Relaxed structures from a DFT study of the N vacancy at the perfect basal screw dislocation in GaN (P63mc)

They can include metastable forms and reference structures, such as a clean host or a free molecule. Learned potentials proposed many of the starting structures, and made any amorphous part.

The defect in the dipole's cell (Ga288N287, net moment 1 μB), relaxed in r2SCAN:
575
Lattice="16.6421 -15.5336 1.5917 16.5744 15.5336 -1.592 0 0 12.7345" pbc="T T T"
N 23.266 7.454 -0.727
Ga 10.368 8.073 -0.589
N 21.413 4.905 -0.477
N 12.209 7.441 -0.455
Ga 21.43 8.1 -0.547
N 21.436 10.051 -0.506
Ga 12.216 5.493 -0.415
Ga 17.732 5.515 -0.362
N 17.736 7.463 -0.426
Ga 15.896 8.094 -0.398
N 15.902 10.042 -0.378
Ga 12.21 10.667 -0.435
Ga 17.739 10.686 -0.389
N 15.899 4.865 -0.334
N 17.738 12.634 -0.303
Ga 15.899 13.269 -0.256
N 12.201 2.258 -0.203
N 17.717 2.277 -0.21
Ga 15.883 2.915 -0.187
Ga 17.736 0.328 0.032
Ga 23.068 0.451 -0.038
N 15.915 -0.32 0.091
Ga 12.237 0.313 0.157
N 3.862 2.28 0.227
Ga 29.736 2.905 0.243
Ga 15.924 -2.271 0.271
N 12.244 -2.922 0.371
Ga 21.457 -2.265 0.39
N 10.429 -0.326 0.363
N 26.007 2.25 0.392
Ga 10.412 -2.27 0.519
N 10.402 -5.499 0.64
Ga 7.607 2.905 0.574
N 7.61 4.854 0.63
Ga 26.051 5.49 0.616
Ga 23.314 -4.838 0.724
N 23.299 -2.865 0.771
Ga 24.202 8.088 0.849
Ga 6.701 -4.845 0.922
Ga 24.212 2.924 0.862
N 24.21 4.869 0.892
N 27.017 -5.512 1.014
N 6.691 -2.89 0.958
Ga 9.441 5.485 0.98
N 9.429 7.436 0.985
Ga 20.495 5.523 1.129
N 20.499 7.469 1.059
Ga 13.135 8.083 1.143
Ga 20.505 10.686 1.105
Ga 4.856 -2.267 1.178
Ga 27.011 -2.271 1.185
N 9.391 2.245 1.239
N 13.143 4.855 1.196
N 18.66 4.876 1.23
Ga 14.976 5.502 1.247
N 14.976 7.451 1.193
Ga 18.659 8.101 1.159
N 13.144 10.03 1.153
N 18.665 10.049 1.19
Ga 14.978 10.676 1.218
N 28.848 -2.917 1.285
Ga 6.644 0.354 1.326
N 20.469 2.28 1.257
N 14.981 12.625 1.32
Ga 18.661 13.272 1.296
N 4.841 -0.316 1.405
N 14.963 2.267 1.419
Ga 13.129 2.908 1.379
Ga 18.641 2.927 1.357
N 26.962 -0.33 1.485
N 32.546 -0.317 1.513
Ga 1.153 0.333 1.513
Ga 28.811 0.31 1.545
N 18.663 -0.315 1.648
Ga 20.478 0.337 1.586
Ga 14.99 0.319 1.667
N 15 -13.261 1.763
Ga 18.681 -12.607 1.776
N 13.17 -0.327 1.763
N 28.8 2.26 1.828
N 18.697 -10.656 1.929
Ga 15.008 -10.034 1.937
N 15.005 -2.913 1.881
Ga 13.167 -2.276 1.935
Ga 18.687 -2.267 1.874
Ga 9.444 0.316 1.948
Ga 4.795 2.932 1.857
N 13.172 -10.678 2.004
Ga 20.534 -10.015 2.015
N 15.005 -8.082 1.996
Ga 18.694 -7.435 2.014
N 18.698 -5.485 1.992
Ga 15.006 -4.863 1.982
N 20.527 -2.891 1.994
N 6.59 2.245 2.039
Ga 26.963 2.879 1.987
N 20.534 -8.065 2.109
Ga 13.163 -7.454 2.061
N 13.169 -5.503 2.065
Ga 20.537 -4.845 2.076
N 9.464 -8.089 2.223
Ga 9.472 -4.857 2.244
N 9.462 -2.907 2.152
N 26.978 4.836 2.178
Ga 6.662 5.493 2.214
Ga 24.237 -7.447 2.338
N 24.244 -5.488 2.334
Ga 24.251 -2.28 2.416
N 7.633 -5.491 2.49
Ga 7.641 -2.255 2.539
N 23.253 2.273 2.53
Ga 23.276 5.496 2.506
N 23.268 7.449 2.459
Ga 26.084 -4.869 2.593
Ga 23.338 0.286 2.563
N 10.385 4.846 2.608
Ga 10.369 8.072 2.59
Ga 21.433 8.1 2.635
N 26.069 -2.908 2.742
N 21.433 4.871 2.708
N 12.21 7.442 2.727
N 21.437 10.05 2.678
Ga 12.221 10.66 2.746
N 3.924 -2.897 2.769
N 7.69 -0.312 2.759
Ga 10.373 2.902 2.829
Ga 21.423 2.919 2.799
N 15.9 4.864 2.847
Ga 12.217 5.493 2.767
Ga 17.733 5.512 2.818
N 17.737 7.46 2.756
Ga 15.897 8.092 2.784
N 15.904 10.04 2.804
Ga 17.74 10.684 2.793
Ga 29.786 -2.271 2.896
N 17.74 12.633 2.88
Ga 15.902 13.269 2.926
Ga 3.905 0.344 3.047
N 12.2 2.257 2.98
N 17.717 2.276 2.969
Ga 15.883 2.916 2.993
N 2.084 -0.312 3.076
N 29.797 -0.324 3.087
Ga 31.617 0.325 3.12
N 21.516 -0.301 3.19
Ga 17.737 0.329 3.213
Ga 26.029 0.281 3.21
N 17.759 -13.254 3.347
N 15.917 -0.321 3.274
Ga 12.236 0.313 3.34
Ga 15.925 -12.616 3.365
N 3.862 2.28 3.409
Ga 29.737 2.909 3.423
N 15.935 -10.666 3.517
Ga 17.771 -10.022 3.525
N 17.765 -2.903 3.477
Ga 15.925 -2.272 3.455
N 10.428 -0.327 3.547
N 21.462 -10.652 3.608
Ga 12.239 -10.045 3.615
N 17.77 -8.072 3.6
Ga 15.928 -7.445 3.587
N 15.932 -5.494 3.577
Ga 17.77 -4.854 3.572
N 12.243 -2.922 3.554
Ga 21.48 -2.249 3.581
N 26.014 2.239 3.604
N 12.234 -8.091 3.66
Ga 21.465 -7.437 3.717
N 21.472 -5.483 3.688
Ga 12.241 -4.87 3.661
Ga 10.411 -2.271 3.702
Ga 10.395 -7.453 3.803
N 10.402 -5.5 3.825
Ga 7.607 2.905 3.757
N 7.61 4.854 3.814
Ga 26.048 5.482 3.803
N 23.301 -8.087 3.905
Ga 23.31 -4.851 3.911
N 23.293 -2.89 3.96
Ga 24.202 8.087 4.034
Ga 6.702 -4.845 4.105
N 6.691 -2.891 4.141
Ga 24.212 2.888 4.065
N 24.209 4.844 4.082
N 27.023 -5.512 4.184
Ga 9.442 5.484 4.163
N 9.433 7.435 4.167
N 20.5 7.466 4.236
Ga 20.497 5.52 4.298
Ga 13.137 8.079 4.328
Ga 18.66 8.1 4.341
N 13.147 10.024 4.338
Ga 20.505 10.685 4.288
Ga 4.856 -2.267 4.362
Ga 27.052 -2.275 4.393
N 9.391 2.244 4.422
N 20.472 2.285 4.432
N 13.144 4.853 4.378
N 18.66 4.876 4.411
Ga 14.977 5.501 4.429
N 14.978 7.449 4.376
N 18.666 10.048 4.373
Ga 14.981 10.674 4.402
N 28.878 -2.932 4.462
Ga 6.644 0.353 4.51
Ga 18.638 2.928 4.531
N 14.99 12.622 4.504
Ga 18.662 13.272 4.479
N 4.84 -0.317 4.588
N 14.963 2.267 4.6
Ga 13.129 2.907 4.561
N 27.123 -0.349 4.654
N 32.549 -0.316 4.691
Ga 1.156 0.333 4.694
Ga 20.501 0.349 4.717
Ga 28.899 0.318 4.715
N 18.688 -0.313 4.812
Ga 14.99 0.319 4.849
N 15.001 -13.259 4.943
N 13.17 -0.327 4.945
Ga 18.681 -12.607 4.958
N 28.821 2.267 5.015
Ga 4.795 2.931 5.041
N 18.697 -10.657 5.111
Ga 15.009 -10.033 5.12
N 15.005 -2.913 5.064
Ga 13.167 -2.277 5.118
Ga 18.696 -2.266 5.055
Ga 9.443 0.315 5.131
N 13.172 -10.675 5.185
Ga 20.533 -10.016 5.199
N 15.005 -8.082 5.179
Ga 13.162 -7.454 5.244
Ga 18.694 -7.435 5.198
N 13.169 -5.504 5.248
N 18.699 -5.484 5.175
Ga 15.006 -4.863 5.165
N 20.534 -2.889 5.175
N 6.59 2.244 5.223
Ga 26.981 2.884 5.192
N 20.534 -8.068 5.293
Ga 20.539 -4.846 5.258
N 9.461 -2.907 5.336
N 9.462 -8.096 5.408
Ga 9.471 -4.857 5.428
N 26.983 4.839 5.364
Ga 6.662 5.491 5.397
Ga 24.239 -7.45 5.523
N 24.252 -5.496 5.516
N 24.543 -0.421 5.465
Ga 24.31 -2.288 5.593
N 23.268 7.446 5.642
N 7.633 -5.492 5.674
Ga 7.64 -2.255 5.723
N 23.188 2.327 5.73
Ga 23.273 5.492 5.689
Ga 26.103 -4.888 5.779
N 10.385 4.845 5.792
Ga 10.373 8.063 5.778
Ga 21.432 8.097 5.816
N 26.121 -2.961 5.925
N 7.689 -0.313 5.943
N 21.416 4.902 5.894
N 12.214 7.436 5.912
N 17.738 7.461 5.939
N 21.436 10.048 5.861
Ga 12.223 10.656 5.931
N 3.924 -2.898 5.953
Ga 23.096 0.456 6.04
Ga 10.373 2.902 6.012
Ga 21.37 2.971 5.99
N 15.9 4.863 6.03
Ga 12.218 5.49 5.951
Ga 17.733 5.514 5.999
Ga 15.897 8.092 5.968
N 15.904 10.039 5.989
Ga 17.74 10.684 5.977
Ga 29.796 -2.275 6.082
N 17.719 2.276 6.147
N 17.742 12.633 6.064
Ga 15.905 13.267 6.112
Ga 3.905 0.344 6.231
N 12.2 2.257 6.163
Ga 15.883 2.915 6.174
N 2.084 -0.312 6.26
N 29.826 -0.328 6.281
Ga 26.105 0.268 6.307
Ga 31.636 0.325 6.311
N 21.416 -0.309 6.394
Ga 17.747 0.329 6.384
N 17.761 -13.254 6.529
Ga 15.927 -12.616 6.546
N 15.924 -0.32 6.451
Ga 12.235 0.313 6.523
Ga 15.927 -2.271 6.636
N 3.863 2.279 6.593
Ga 29.749 2.912 6.611
N 15.935 -10.666 6.699
Ga 17.771 -10.022 6.708
N 12.243 -2.923 6.737
N 17.767 -2.901 6.656
N 10.427 -0.327 6.73
N 21.462 -10.653 6.792
Ga 12.244 -10.043 6.799
N 12.235 -8.09 6.844
N 17.77 -8.072 6.783
Ga 15.929 -7.444 6.77
N 15.933 -5.493 6.759
Ga 12.241 -4.87 6.844
Ga 17.771 -4.853 6.754
Ga 21.491 -2.273 6.766
N 26.012 2.232 6.782
Ga 21.466 -7.437 6.9
N 21.473 -5.485 6.87
Ga 10.411 -2.271 6.886
Ga 7.607 2.904 6.941
Ga 10.395 -7.454 6.986
N 10.401 -5.502 7.008
N 7.61 4.852 6.998
Ga 26.049 5.485 6.987
N 23.302 -8.09 7.09
Ga 23.316 -4.85 7.092
N 23.304 -2.9 7.13
Ga 24.201 8.088 7.217
Ga 6.7 -4.845 7.289
N 6.69 -2.891 7.325
Ga 24.217 2.897 7.261
N 24.208 4.847 7.268
Ga 9.442 5.481 7.348
N 27.031 -5.529 7.376
N 9.433 7.43 7.353
N 20.496 7.477 7.423
Ga 4.855 -2.267 7.546
Ga 20.486 5.536 7.49
Ga 13.137 8.078 7.512
Ga 18.656 8.104 7.525
N 13.147 10.024 7.525
Ga 20.504 10.684 7.472
N 28.886 -2.935 7.647
Ga 27.053 -2.287 7.566
N 9.392 2.244 7.606
N 20.455 2.294 7.623
N 13.143 4.852 7.563
N 18.653 4.881 7.596
Ga 14.976 5.501 7.612
N 14.978 7.449 7.56
N 18.663 10.051 7.558
Ga 14.98 10.675 7.586
Ga 6.643 0.353 7.694
Ga 13.129 2.906 7.744
Ga 18.623 2.933 7.719
N 14.989 12.622 7.689
Ga 18.66 13.272 7.665
N 27.118 -0.353 7.82
N 4.839 -0.317 7.773
N 14.963 2.267 7.782
N 32.557 -0.317 7.883
Ga 1.161 0.333 7.882
Ga 28.896 0.313 7.895
Ga 20.458 0.359 7.936
N 18.662 -0.315 8.001
Ga 14.989 0.318 8.027
N 15.012 -13.259 8.129
Ga 18.682 -12.607 8.142
N 13.169 -0.327 8.126
N 15.005 -2.913 8.244
Ga 18.692 -2.268 8.238
N 28.821 2.265 8.195
Ga 4.795 2.931 8.225
N 18.697 -10.657 8.294
Ga 15.012 -10.031 8.304
Ga 15.006 -4.863 8.348
Ga 13.167 -2.276 8.3
Ga 9.444 0.316 8.315
N 13.176 -10.673 8.37
Ga 20.534 -10.017 8.382
N 15.006 -8.08 8.363
Ga 13.164 -7.453 8.427
Ga 18.695 -7.436 8.381
N 13.169 -5.503 8.431
N 18.699 -5.485 8.358
Ga 20.54 -4.849 8.44
N 20.532 -2.891 8.356
N 6.59 2.244 8.407
Ga 26.979 2.885 8.364
N 20.534 -8.069 8.476
N 9.462 -2.907 8.52
N 26.985 4.842 8.545
N 9.462 -8.094 8.592
Ga 9.471 -4.857 8.611
Ga 6.662 5.492 8.582
Ga 24.24 -7.451 8.707
N 24.252 -5.5 8.701
N 24.5 -0.409 8.673
Ga 24.298 -2.281 8.763
N 23.266 7.45 8.825
N 7.633 -5.491 8.857
Ga 7.641 -2.255 8.906
N 23.178 2.32 8.921
Ga 23.27 5.497 8.875
Ga 26.101 -4.887 8.959
N 10.385 4.845 8.977
Ga 10.371 8.065 8.961
Ga 21.431 8.102 9.002
N 21.436 10.051 9.045
N 26.113 -2.958 9.104
N 3.923 -2.898 9.138
N 7.69 -0.312 9.126
N 21.413 4.907 9.077
Ga 12.219 5.49 9.136
N 12.213 7.437 9.097
N 17.735 7.464 9.124
Ga 12.218 10.659 9.114
Ga 10.374 2.902 9.197
Ga 21.365 2.975 9.178
N 15.896 4.865 9.215
Ga 17.727 5.517 9.185
Ga 15.894 8.094 9.153
N 15.901 10.042 9.175
Ga 17.737 10.687 9.162
Ga 29.794 -2.275 9.266
N 12.202 2.257 9.347
N 17.709 2.277 9.333
N 17.737 12.635 9.25
Ga 15.897 13.269 9.299
N 2.083 -0.312 9.449
Ga 3.904 0.344 9.418
Ga 26.094 0.274 9.45
Ga 23.092 0.456 9.35
Ga 15.877 2.916 9.36
N 29.821 -0.328 9.468
Ga 31.631 0.325 9.496
N 15.908 -0.322 9.634
N 21.39 -0.309 9.581
Ga 17.724 0.33 9.571
N 17.765 -13.254 9.715
Ga 15.932 -12.615 9.733
Ga 12.237 0.312 9.706
N 17.763 -2.905 9.838
Ga 15.923 -2.272 9.819
N 3.863 2.28 9.778
Ga 29.747 2.912 9.791
N 15.937 -10.665 9.884
Ga 17.773 -10.022 9.892
N 15.932 -5.494 9.943
Ga 17.77 -4.855 9.937
N 12.244 -2.922 9.921
N 10.429 -0.326 9.913
N 21.462 -10.652 9.976
Ga 12.245 -10.041 9.983
N 12.236 -8.088 10.027
N 17.771 -8.072 9.966
Ga 15.929 -7.444 9.954
Ga 12.242 -4.869 10.028
Ga 21.481 -2.272 9.952
N 26.007 2.238 9.955
Ga 21.467 -7.439 10.083
N 21.473 -5.488 10.052
Ga 10.412 -2.27 10.069
Ga 7.608 2.905 10.125
Ga 10.396 -7.452 10.169
N 10.402 -5.5 10.191
N 7.61 4.853 10.182
Ga 26.048 5.488 10.167
N 23.302 -8.089 10.274
Ga 23.313 -4.847 10.271
N 23.296 -2.898 10.313
Ga 24.209 2.9 10.449
N 24.209 4.854 10.449
Ga 24.201 8.091 10.4
Ga 6.701 -4.844 10.472
N 6.691 -2.89 10.509
Ga 9.441 5.485 10.532
N 9.431 7.436 10.538
N 27.027 -5.526 10.561
N 20.495 7.478 10.607
Ga 4.856 -2.267 10.729
Ga 27.042 -2.283 10.739
N 13.143 4.853 10.749
Ga 20.483 5.537 10.676
N 14.975 7.451 10.745
Ga 13.134 8.082 10.697
Ga 18.655 8.105 10.71
N 13.14 10.03 10.712
N 18.664 10.052 10.741
Ga 20.504 10.685 10.656
N 28.875 -2.931 10.83
N 9.392 2.244 10.79
N 20.445 2.293 10.804
N 18.651 4.882 10.779
Ga 14.976 5.502 10.799
Ga 14.975 10.677 10.771
Ga 18.661 13.272 10.848
Ga 6.644 0.354 10.877
Ga 13.129 2.907 10.93
Ga 18.619 2.934 10.904
N 14.975 12.627 10.876
N 4.841 -0.317 10.957
N 27.098 -0.346 10.99
N 14.964 2.267 10.97
N 32.541 -0.316 11.076
Ga 1.151 0.332 11.07
Ga 28.881 0.316 11.073
Ga 20.433 0.355 11.122
N 18.634 -0.318 11.18
Ga 14.99 0.318 11.217
N 15.011 -13.259 11.312
Ga 18.681 -12.607 11.328
N 13.17 -0.327 11.313
N 15.005 -2.912 11.43
Ga 18.685 -2.268 11.42
N 28.817 2.267 11.375
Ga 4.795 2.932 11.409
N 18.697 -10.656 11.48
Ga 15.012 -10.032 11.488
N 15.007 -8.081 11.547
N 18.695 -5.488 11.542
Ga 15.006 -4.863 11.532
N 20.521 -2.905 11.534
Ga 13.167 -2.276 11.485
Ga 9.444 0.316 11.498
Ga 26.978 2.894 11.533
N 13.177 -10.673 11.553
Ga 20.534 -10.015 11.567
Ga 13.164 -7.453 11.611
Ga 18.693 -7.438 11.565
N 13.169 -5.503 11.615
Ga 20.536 -4.854 11.62
N 6.59 2.245 11.591
N 20.534 -8.066 11.662
N 9.463 -2.906 11.703
N 26.985 4.847 11.726
N 9.462 -8.09 11.774
Ga 9.472 -4.856 11.795
Ga 6.662 5.494 11.765
Ga 24.238 -7.446 11.891
N 24.247 -5.49 11.887
Ga 24.289 -2.261 11.931
N 24.456 -0.388 11.873
N 7.633 -5.489 12.04
Ga 26.096 -4.879 12.139
Ga 7.641 -2.255 12.09
N 23.175 2.319 12.09
Ga 23.267 5.502 12.053
N 10.384 4.846 12.16
N 3.923 -2.897 12.321
N 26.101 -2.949 12.283
N 7.691 -0.312 12.31
Ga 10.374 2.903 12.38
Ga 21.373 2.968 12.351
Ga 29.776 -2.272 12.452
N 2.084 -0.312 12.63
Ga 3.904 0.344 12.599
Ga 26.073 0.297 12.593
N 21.322 -0.335 12.723
N 29.773 -0.324 12.669
Ga 31.602 0.323 12.688
N 17.76 -13.254 12.899
Ga 15.926 -12.618 12.919
N 17.764 -2.902 13.026
N 15.935 -10.667 13.069
Ga 17.771 -10.023 13.077
Ga 15.928 -7.444 13.138
N 15.932 -5.494 13.128
Ga 17.77 -4.854 13.122
N 21.463 -10.652 13.16
Ga 12.245 -10.041 13.166
N 12.236 -8.088 13.21
N 17.77 -8.073 13.151
N 21.475 -5.476 13.239
Ga 12.242 -4.869 13.212
Ga 21.467 -7.433 13.268
Ga 10.397 -7.452 13.352
N 23.301 -8.086 13.457
